Calculations on monoclinic Ba₂SnO₄ [P2₁/m, #11] with HSE yield an E_form of -2.2 eV per atom.
Calculations on tetragonal CaLaRh₂ [P4/mmm, #123] with r²SCAN yield a density of 7.460 g cm⁻³, a mean distance to the closest neighbouring atom of 3.005 angstrom, a unit cell dimension a of 3.526 angstrom, a c of 6.887 angstrom and an average La-site bond length (8 nearest neighbors) of 2.978 angstrom.
In the lab, GdFe2 (C15 Laves phase, Fd-3m) shows a saturation moment per atom of 1.18 μB. With PBEsol+U, we obtain for cubic GdFe₂ [F4̄3m, #216] a net magnetization of 1.0 μB per atom.
Calculations on tetragonal CsRbGeBr₂Cl₂ [I4mm, #107] with GGA-PBEsol (remark: doubtful: the cell and its end members may not have kept one structure) yield an energy of mixing ΔE_mix (reference states: CsRbGeBr₄ and CsRbGeCl₄, both in space group I4mm) of 17.67 meV/atom.
Calculations on rhombohedral Lu₂NO [R3̄m, #166] with HSE (remark: without LO-TO splitting) yield an ω_max(Γ) of 496 1/cm.
Calculations on BaPbMo2O6 [Fm-3m] with WC yield a N(E) within ~0.4 eV of EF of 0.403 states/eV per atom.
Calculations on orthorhombic Ta₃NbW₂Ru₂ [Pmm2, #25] with r²SCAN yield a unit cell dimension a of 3.190 angstrom, a b-axis length of 6.382 angstrom, a c of 6.397 angstrom, a density of 15.37 g cm⁻³ and a mean distance to the closest neighbouring atom of 2.760 angstrom.
Calculations on rhombohedral Ta₄W [R3̄m, #166] (-1.5% uniaxial strain along [11-20]) with GGA-PBEsol yield a theoretical VBM–CBM gap of 0.0 eV.
With vdW-DF-cx, we obtain for hexagonal SrZn₅ [P6/mmm, #191] an E_form of -0.2 eV per atom.
Calculations on SnSi7 [I-42m] (-3% biaxial strain in the (001) plane, other dimensions held) with HSE yield a theoretical VBM–CBM gap of 0.7 eV.
Calculations on Cd2Hg4TeS3Se2 [P1] with Stillinger-Weber (force field) yield a transverse sound velocity vt of the polycrystalline aggregate of 1.838 km s⁻¹ and a Debye temperature ΘD from the average sound velocity of 203.4 K.
With GGA-PBEsol, we obtain for Zn2CdHgS3Se [Amm2] (+1.5% biaxial strain in the (100) plane) a softest optical mode frequency at q = 0 (negative if unstable) of 31.02 1/cm.
With vdW-DF, we obtain for tetragonal TiRuIr₆ [P4/mmm, #123] a cell volume per atom of 15 Å3/atom.
With HSE, we obtain for monoclinic TlSeO₃F [P2₁/m, #11] an electron effective mass of 0.57 mₑ.
With GGA-PBEsol, we obtain for trigonal CTi₂ [P3̄m1, #164] a room-temperature resistivity of 22 μΩ cm.
With GGA-PBEsol, we obtain for orthorhombic Ge₂Sn₄SiC [Amm2, #38] (+1.6% uniaxial strain along [100]) a cell volume per atom of 25 Å3/atom.